DFT results

When the N_O-In_Hf associate in monoclinic hafnium oxide [#14] (q = +1, S = 1/2, 3-fold coordinated O site with a mean Hf–O distance of 2.08 Å, approximate C1 symmetry) is calculated with DD-PBE0 on HSE06 geometries, the summed spin population Σρ(Hf) is 0.01 electrons, the summed spin population Σρ(In) is 0.00 electrons, the summed spin population Σρ(N) is 0.78 electrons and the summed spin population Σρ(O) is 0.21 electrons. When the Y_Zr-N_O associate in HZO [#7] (polar orthorhombic polymorph, (001) planes occupied alternately by hafnium and zirconium, net charge +3, electron spin 1/2, at the oxygen position averaging 2.11 Å from 1 Hf and 2 Zr, symmetry close to C1) is calculated with PBEsol on HSE06 geometries, the summed spin population Σρ(Hf) is 0.02 electrons, the summed spin population Σρ(N) is 0.48 electrons, the summed spin population Σρ(O) is 0.46 electrons, the summed spin population Σρ(Y) is 0.02 electrons and the summed spin population Σρ(Zr) is 0.01 electrons.